Calculated properties

Sr3Ta4O12 (Im-3) by DFT (r2SCAN) -> abs. cross section per particle volume (small sphere in water, 400–700 nm) 2.5 μm²/μm³, abs. cross section per particle volume (small sphere in water, 700–1350 nm) 48 μm²/μm³
CoPt5 (Cmmm) by DFT (r2SCAN) -> abs. cross section per particle volume (small sphere in water, 400–700 nm) 11 μm²/μm³, abs. cross section per particle volume (small sphere in water, 700–1350 nm) 2.5 μm²/μm³
CePuPBr2 (P3m1) by r2SCAN+rVV10 -> abs. cross section per particle volume (small sphere in water, 400–700 nm) 11 μm²/μm³, abs. cross section per particle volume (small sphere in water, 700–1350 nm) 13 μm²/μm³